- Cu₂AuGeTe₄ (I-42m, No. 121): r2SCAN+rVV10 mean atomic volume 27.0 Å3/atom
- ZnInGaTe2S2 (C2): r2SCAN+rVV10 mean atomic volume 27.1 Å3/atom
- Cs₂GeO₂S (C2/m, No. 12): r2SCAN+rVV10 mean atomic volume 26.6 Å3/atom
- Ba2SrHf2O7 (I4/mmm): r2SCAN mean atomic volume 15.5 Å3/atom
- Rb₂PaTaO₆ (P4mm, No. 99): r2SCAN mean atomic volume 15.2 Å3/atom
- Mg₃Ag₄Ge (I4/mmm, No. 139): r2SCAN mean atomic volume 17.8 Å3/atom
- Sr₃Ni₄In₄ (I-43m, No. 217): r2SCAN mean atomic volume 22.5 Å3/atom
- Cs2NiCo3F12 (C2/m): r2SCAN+U mean atomic volume 15.3 Å3/atom